Within r2SCAN on r2SCAN+rVV10 geometries, a surface O atom (bonded to 2 Al, and to In of the adsorbate; accepting an H bond from O; level with the adsorbate-free surface's top heavy atom) beside the adsorbed product of the step O-H* + InMe3 → O-InMe2* + CH4 on hydroxylated α-Al2O3(0001), with 15.3 bridging OH per nm² (coverage 0.73 per nm²) (remark: the product may have lower forms) is found to have an initial-state Bader charge of O (no core hole) of -1.51 e and a Bader charge on O in the core-hole state, including the charge of the hole of -0.88 e.